Calculated properties

According to r2SCAN ΔSCF on r2SCAN+rVV10 geometries, an O atom (in HMgO; bonded to H and Mg, and to Zn of the surface) of the adsorbed product of the step O-Mg(C5H5)* + H2O → O-Mg(OH)* + CpH (earlier: MgCp2 binds at O-H and loses Cp as CpH) on amorphous InGaZnO4 with 6.9 OH per nm² (coverage 0.86 per nm²) (remark: not checked against measurements; one small patch, and a learned potential made the glass; the surface is metastable, as it has a lower form; the product may have lower forms) has an O 1s core-level shift with respect to O bound to 2 H atoms in gaseous H2O of -3.79 eV, an O 1s initial-state shift vs. O bound to 2 H in H2O(g) of -0.91 eV and a final-state component ΔE_final of the O 1s shift from O bonded to 2 H in H2O gas of -2.88 eV.